Simulation summary

* Cu5Nd5O13 (P2/m, no. 10): r2SCAN largest spin moment within a sphere without 4f moments 0.58 μB
* NpPr2Cs2Se6 (C2/m, no. 12): r²SCAN+rVV10 largest spin moment within a sphere without 4f moments 3.06 μB